At the rVV10 level, NiRe2O8 (space group P-3m1) shows a formation energy of -1.63 eV/atom.